Simulation summary

Ag2Se (disilver selenide) (P212121, No. 19) by r2SCAN+rVV10 => density 8.31 g/cm3, energy above the convex hull of competing phases -68 meV atom⁻¹, E_coh 3.14 eV per atom, N(EF) 0.02 per eV per atom [observed: density 8 g/cm³, cohesive energy 2.91 eV per atom (heats of formation)]
NbAs (niobium monoarsenide) (I41md, No. 109) by DFT (PBE) => density 7.86 g/cm3, energy above the convex hull of competing phases -86 meV atom⁻¹, E_coh 5.67 eV per atom, N(EF) 0.07 per eV per atom [observed: density 7.93 g/cm³ (tetragonal)]
SrNi2F6 (Fm-3m) by r2SCAN+U => density 4.31 g/cm3, energy above the convex hull of competing phases 72 meV atom⁻¹
Li2Mn2Fe7Ge9 (Cmmm) by r2SCAN meta-GGA => density 7.12 g/cm3, E_coh 3.96 eV per atom, N(EF) 0.396 per eV per atom
NiAc2O4 (Immm, No. 71) by r2SCAN+U+rVV10 => density 8.70 g/cm3, energy above the convex hull of competing phases 143 meV atom⁻¹
FeBeK2O4 (I-4, No. 82) by r2SCAN meta-GGA => density 3.29 g/cm3, E_coh 4.62 eV per atom
BaPbF6 (barium hexafluoroplumbate(IV)) (R-3m, No. 166) by r2SCAN+rVV10 => density 6.13 g/cm3, energy above the convex hull of competing phases 20 meV atom⁻¹, E_coh 4.32 eV per atom
LaBaS2Cl (Pnma, No. 62) by r2SCAN+rVV10 => density 4.51 g/cm3, energy above the convex hull of competing phases 72 meV atom⁻¹, E_coh 5.39 eV per atom
MoF3 (molybdenum(III) fluoride) (P4/mmm, No. 123) by r2SCAN meta-GGA => density 3.68 g/cm3, E_coh 4.64 eV per atom [observed: MoF3 (R-3c): density 4.64 g/cm³]
AgTi5Sb3 (P63/mcm, No. 193) by DFT (PBEsol) => density 7.41 g/cm3, N(EF) 0.61 per eV per atom
FeWB (Pnma, No. 62) by DFT (PBE) => density 13.26 g/cm3, energy above the convex hull of competing phases -20 meV atom⁻¹, E_coh 6.90 eV per atom, N(EF) 0.65 per eV per atom
SnS (stannous sulfide) (P-6m2, No. 187) by DFT (PBE) => density 5.02 g/cm3, energy above the convex hull of competing phases 177 meV atom⁻¹, E_coh 3.39 eV per atom, N(EF) 0.20 per eV per atom [observed: SnS (Pnma): cohesive energy 682 kJ/mol, or 3.53 eV per atom (heats of formation); SnS (orthorhombic, Pnma): density 5.22 g/cm³ (298 K)]
CoNi4O8 (C2/m, No. 12) by r2SCAN+U => density 5.23 g/cm3, energy above the convex hull of competing phases 65 meV atom⁻¹
Co2B2O5 (cobalt pyroborate) (P-1, No. 2) by DFT (PBE) => density 4.08 g/cm3, energy above the convex hull of competing phases 138 meV atom⁻¹, E_coh 5.81 eV per atom
LaKO2 (R-3m, No. 166) by r2SCAN+rVV10 => density 4.76 g/cm3, energy above the convex hull of competing phases -115 meV atom⁻¹, E_coh 5.62 eV per atom [observed: density 4.72 g/cm³ (α-NaFeO2 type, X-ray density)]
FeO (Fm-3m), no spin by r2SCAN+U => density 6.87 g/cm3 [observed: FeO (wüstite, NaCl type, Fm-3m): density 5.7 g/cm³ (iron-deficient Fe1-xO)]
Zn2PtY (Pnma, No. 62) by r2SCAN meta-GGA => density 9.29 g/cm3, energy above the convex hull of competing phases 60 meV atom⁻¹, E_coh 3.94 eV per atom, N(EF) 0.44 per eV per atom
Au2GdNaGe2 (P-3m1, No. 164) by DFT (PBE) => density 9.16 g/cm3, energy above the convex hull of competing phases 66 meV atom⁻¹, E_coh 3.57 eV per atom, N(EF) 0.40 per eV per atom
Cs2LiNbS4 (Fddd) by r2SCAN+rVV10 => density 3.25 g/cm3, E_coh 4.26 eV per atom
Ga2NiCo (Fm-3m, No. 225), nonmagnetic calculation by r2SCAN meta-GGA => density 9.09 g/cm3, E_coh 3.99 eV per atom, N(EF) 0.88 per eV per atom
KMgPO4 (magnesium potassium phosphate) (I-4, No. 82) by r2SCAN meta-GGA => density 2.42 g/cm3, E_coh 5.15 eV per atom
RhFe3Ti4 (Im-3m, No. 229) by r2SCAN meta-GGA => density 7.01 g/cm3, energy above the convex hull of competing phases 23 meV atom⁻¹, E_coh 5.14 eV per atom, N(EF) 0.56 per eV per atom
BaCo5Sb3 (Cmcm), no spin by r2SCAN meta-GGA => density 8.29 g/cm3, E_coh 3.68 eV per atom, N(EF) 0.88 per eV per atom
AlLiSi (P63mc, No. 186) by r2SCAN meta-GGA => density 2.03 g/cm3, E_coh 3.50 eV per atom